DFT results

formula & symmetry & functional & remark & enthalpy of formation [eV per atom] \\
\hline
Ag$_7$Co & I4/mmm, No. 139 & DFT-PBEsol & not the ground state & 0.18 \\